{"compound": "AlN₅Sc₄", "space_group": "I4/mmm, tetragonal", "system": "at 10 gigapascals", "method": "DFT-r2SCAN", "remark": "without LO-TO splitting", "highest-frequency Γ mode without LO–TO splitting [1/cm]": 824}